V4Se4BrCl3 (space group Cm) by r²SCAN+D3(BJ) (remark: doubtful: the cell and its end members may not have kept one structure) => alloy formation enthalpy from the P21/m parent compounds VSeBr and VSeCl 1.906 meV atom⁻¹
V2Se2BrCl (space group Pm, #6) by rVV10 (remark: doubtful: the cell and its end members may not have kept one structure) => alloy formation enthalpy from the P21/m parent compounds VSeBr and VSeCl -13.07 meV atom⁻¹